## gas-phase reaction Rh(Me-amd)(C2H4)2 + H2 → RhH(C2H4)2 + HMe-amd, Me-amd: N,N'-dimethylacetamidinato
ωB97M-V//PBE0-D3(BJ) results
remark: not checked against measurements; the saddle lies below the separated products; oxidative addition wasn't searched
single-step enthalpy barrier at 298 K from separated reactants: 70.8 kJ/mol
single-step activation free energy from separated reactants at 298 K and 1 bar: 113 kJ/mol
single-step activation free energy from separated reactants at 500 K and 1 bar: 141 kJ/mol
single-step activation free energy from separated reactants at 700 K and 1 bar: 170 kJ/mol

## the gas-phase reaction Cd(OEt)2 → Cd(OH)(OEt) + C2H4
ωB97M(2)//PBE0-D3(BJ) results
remark: not checked against measurements
H_TS − H_reactants at 298 K, single step: 244.1 kJ/mol

## gas-phase reaction Hf(NEt2)4 + HF → HfF(NEt2)3 + HNEt2
PBE0-D3(BJ) results
remark: not checked against measurements; the reactants first form a complex; the barrier from the reactants' complex may be much higher
single-step enthalpy barrier at 298 K from separated reactants: -43.5 kJ/mol
entropy change from separated reactants to the transition state of one step (298 K, 1 bar): -159 J/(mol K)

## gas-phase abstraction Mo(PhEt)2 + OH → Mo(cyclo[C(CHCH3)CHCHCHCHCH])(PhEt) + H2O, PhEt: ethylbenzene
r²SCAN-D4//ωB97X-D3(BJ) results
remark: the same calculation in ωB97M-V missed its lab check on activation energies
activation enthalpy at 298 K relative to the separated reactants on the doublet surface: -115.2 kJ/mol

## gas-phase oxidative addition IrCp(CO) + SiH2Cl2 → IrH(SiHCl2)Cp(CO)
r²SCAN-D4//ωB97X-D3(BJ) results
remark: the same calculation in ωB97M-V missed its lab check on activation energies; strong spin-orbit coupling is left out
298 K activation enthalpy for the triplet channel measured from the separated-reactant asymptote: -12.8 kJ/mol

## gas-phase reaction CH3C(O)OH + Si(OH)(OSiH3)3 → H2O + Si(OSiH3)3(OC(O)(CH3)), second reactant: a molecular model of a lone silanol; surface modeled: silica
PW6B95-D3(BJ)//ωB97X-D3(BJ) results
remark: not checked against measurements
298 K activation enthalpy for the singlet channel measured from the separated-reactant asymptote: 22.1 kJ/mol

## gas-phase reaction BH2(OEt) → BH3 + MeCHO
ωB97M(2)//PBE0-D3(BJ) results
remark: not checked against measurements; the saddle lies below the separated products
H_TS − H_reactants at 298 K, single step: 205.0 kJ/mol

## gas-phase reaction Zr(NMe2)3(NEtMe) → ZrH(NMe2)3 + MeN=CHMe
ωB97M-V//PBE0-D3(BJ) results
remark: not checked against measurements; the saddle lies below the separated products
H_TS − H_reactants at 298 K, single step: 154.5 kJ/mol
single-step Gibbs free energy barrier at 298 K and 1 bar: 159 kJ/mol
single-step Gibbs free energy barrier at 500 K and 1 bar: 160 kJ/mol
single-step Gibbs free energy barrier at 700 K and 1 bar: 161 kJ/mol

## gas-phase reaction CH3F → CHF + H2
RPBE//ωB97M-V results
remark: the same calculation in ωB97M-V missed its lab check on main-group barriers
transition-state enthalpy relative to reactants at 298 K, one step: 375.6 kJ/mol

## the gas-phase reaction Ti(NEtMe)4 + NH3 → Ti(NH2)(NEtMe)3 + HNEtMe
ωB97M(2)//PBE0-D3(BJ) results
remark: not checked against measurements; the barrier from the reactants' complex may be much higher
single-step enthalpy barrier at 298 K from separated reactants: 48.7 kJ/mol

## gas-phase reaction Hf(CH3O)3Cp + SiF(OH)(OSiH3)2 → Hf(OSiF(OSiH3)2)(CH3O)2Cp + CH3OH, second reactant: a molecular model of a silanol beside a fluoride; surface modeled: silica
PW6B95-D3(BJ)//ωB97X-D3(BJ) results
remark: not checked against measurements; the saddle lies below the separated products
298 K activation enthalpy for the singlet channel measured from the separated-reactant asymptote: -55.1 kJ/mol

## the gas-phase reaction Al(C2H5)2(dmap) → AlH(C2H5)(dmap) + C2H4, dmap: 1-dimethylamino-2-propoxide
r²SCAN-D4//PBE0-D3(BJ) results
remark: the same calculation in ωB97M-V missed its lab check on main-group barriers
transition-state enthalpy relative to reactants at 298 K, one step: 186.0 kJ/mol

## gas-phase reaction Ga(OMe)3 + NH3 → Ga(NH2)(OMe)2 + MeOH
r²SCAN-D4//PBE0-D3(BJ) results
remark: not checked against measurements; the saddle lies below the separated products; the reactants first form a complex; the barrier from the reactants' complex may be much higher
single-step enthalpy barrier at 298 K from separated reactants: -36.1 kJ/mol

## SnCl + SiH₃Cl abstraction channel of the gas-phase SnCl₂ + SiH₃ reaction
PBE0-D3(BJ)//ωB97X-D3(BJ) results
remark: the same calculation in ωB97M-V missed its lab check on activation energies
activation enthalpy at 298 K relative to the separated reactants on the doublet surface: -44.7 kJ/mol

## gas-phase reaction SbH2(NEtMe) → SbH + HNEtMe
PBE0-D3(BJ) results
remark: not checked against measurements; the products need a change of spin
H_TS − H_reactants at 298 K, single step: 155.9 kJ/mol
entropy change from reactants to transition state at 298 K and 1 bar, one step: -2 J/(mol K)

## gas-phase reaction MoOCl3 + NH3 → MoOCl2(NH2) + HCl
r²SCAN-D4//PBE0-D3(BJ) results
remark: not checked against measurements; the saddle lies below the separated products; the barrier from the reactants' complex may be much higher
single-step enthalpy barrier at 298 K from separated reactants: 34.5 kJ/mol